We ran r2SCAN on Sr29La2O32 (I4/mmm) (elements: metals) and found that its formation energy E_f of the most favorable swap defect between two different elements is -0.17 eV.
We ran r2SCAN on LaAl3 (Cmcm) (elements: metals) and found that its formation energy E_f of the most favorable swap defect between two different elements is 2.22 eV.
We ran HSE06 on ScZnCuO₃ (R3m) (elements: metals) and found that its formation energy E_f of the most favorable swap defect between two different elements is 1.24 eV.
When Zn₂SrN₂ (Pnma) is calculated with HSE06 (remark: another defect is cheaper), the formation energy E_f of the most favorable swap defect between two different elements is 3.01 eV.
We ran r2SCAN on La3AsSe3 (R3c) (elements: metals) (remark: another defect is cheaper) and found that its formation energy E_f of the most favorable swap defect between two different elements is 7.31 eV.
We ran r2SCAN on BiPt₃Fe₂ (I4/mmm) (elements: metals) and found that its formation energy E_f of the most favorable swap defect between two different elements is 0.66 eV.
When Bi₂SnCd (I4̄2d) is calculated with r2SCAN+rVV10, the formation energy E_f of the most favorable swap defect between two different elements is 0.34 eV.
When CuAsSe (Pbcn) is calculated with r2SCAN, the formation energy E_f of the most favorable swap defect between two different elements is 1.22 eV.
When Ni₇Si (Fm3̄m) is calculated with r2SCAN, the formation energy E_f of the most favorable swap defect between two different elements is 0.31 eV.
We ran r2SCAN on Ni₂MgNd₂ (P4/mbm) (elements: metals) and found that its formation energy E_f of the most favorable swap defect between two different elements is 1.25 eV.
When HfCo₂Ge (Fm3̄m) (elements: metals) is calculated with r2SCAN, the formation energy E_f of the most favorable swap defect between two different elements is 2.79 eV.
When Zr₃Si (P4₂/n) (elements: metals) is calculated with r2SCAN, the formation energy E_f of the most favorable swap defect between two different elements is 2.98 eV.
When GeOsS (P2₁/c) (elements: metals) is calculated with r2SCAN+rVV10, the formation energy E_f of the most favorable swap defect between two different elements is 5.52 eV.
When breithauptite (NiSb) (elements: metals) is calculated with r2SCAN (remark: another defect is cheaper), the formation energy E_f of the most favorable swap defect between two different elements is 4.63 eV.
When RhLu (Pm3̄m) (elements: metals) is calculated with r2SCAN, the formation energy E_f of the most favorable swap defect between two different elements is 4.24 eV.
When ZnThAsN (R3̄m) (elements: metals) is calculated with r2SCAN, the formation energy E_f of the most favorable swap defect between two different elements is 4.25 eV.
We ran r2SCAN+rVV10 on Sn₃Te₄ (R3̄m) and found that its formation energy E_f of the most favorable swap defect between two different elements is 1.15 eV.
When Zr5Ge2 (C2/c) is calculated with r2SCAN (remark: another defect is cheaper), the formation energy E_f of the most favorable swap defect between two different elements is 3.48 eV.
When Ga₁₂ReTb₄ (Im3̄m) is calculated with r2SCAN, the formation energy E_f of the most favorable swap defect between two different elements is 1.32 eV.
We ran r2SCAN+rVV10 on SnAs2 (Pa-3) and found that its formation energy E_f of the most favorable swap defect between two different elements is 1.11 eV.
When TiFeSn (F-43m) (elements: metals) is calculated with r2SCAN, the formation energy E_f of the most favorable swap defect between two different elements is 2.14 eV.
We ran r2SCAN on Ni₂CaSi₂ (I4/mmm) (elements: metals) and found that its formation energy E_f of the most favorable swap defect between two different elements is 1.76 eV.
When Fe₃Mn₂ (C2/c) is calculated with r2SCAN, the formation energy E_f of the most favorable swap defect between two different elements is -0.09 eV.
We ran r2SCAN on Co2NbGe (Fm-3m) (elements: metals) and found that its formation energy E_f of the most favorable swap defect between two different elements is 0.62 eV.
When Al₂Ac (I4₁/amd) is calculated with r2SCAN (remark: another defect is cheaper), the formation energy E_f of the most favorable swap defect between two different elements is 3.62 eV.
We ran r2SCAN on Hf₄GaS₈ (R3̄m) and found that its formation energy E_f of the most favorable swap defect between two different elements is 2.18 eV.
When ZrZnK₂SeS₃ (Cm) (elements: metals) is calculated with r2SCAN, the formation energy E_f of the most favorable swap defect between two different elements is 1.86 eV.
When YScGa3 (Cmcm) is calculated with r2SCAN, the formation energy E_f of the most favorable swap defect between two different elements is 0.57 eV.
When AlFe₂B₂ (I4₁/amd) (elements: metals) is calculated with r2SCAN, the formation energy E_f of the most favorable swap defect between two different elements is 1.93 eV.
When ZrTmCsSe₄ (P1̄) (elements: metals) is calculated with r2SCAN+rVV10, the formation energy E_f of the most favorable swap defect between two different elements is 0.09 eV.
When WMgN₂ (P6₃/mmc) (elements: metals) is calculated with r2SCAN+rVV10, the formation energy E_f of the most favorable swap defect between two different elements is 6.63 eV.
When AuMg₂Y (Cmcm) is calculated with r2SCAN, the formation energy E_f of the most favorable swap defect between two different elements is 1.05 eV.